Calculated properties

* orthorhombic BaMgS2 (barium magnesium sulfide) (Pmmn): r2SCAN hole mass (harmonic mean over directions) 0.633 m_e
* monoclinic C3N2H4I (C2/m): r2SCAN+D4 (remark: doubtful) hole mass (harmonic mean over directions) 3.483 m_e
* trigonal CaMg2P2O8 (P-3): PBEsol (remark: doubtful) hole mass (harmonic mean over directions) 3.922 m_e
* monoclinic YSc4AlN6 (yttrium scandium aluminum nitride) (C2/m): HISS hole mass (harmonic mean over directions) 0.380 m_e
* 2H-tin disulfide, free-standing 2D crystal, 1L: PBEsol+D3(BJ) hole mass (harmonic mean over directions) 0.450 m_e
* orthorhombic Pb3Se2S (Cmcm): HSE06 (remark: doubtful: the gap is so narrow that the bands may be inverted) hole mass (harmonic mean over directions) 0.071 m_e
* monoclinic GaAlInN3 (gallium aluminum indium nitride) (Cc): PBEsol (remark: doubtful) hole mass (harmonic mean over directions) 0.419 m_e
* orthorhombic Ga3Al2P4Sb (Imm2): HISS (remark: doubtful) hole mass (harmonic mean over directions) 0.378 m_e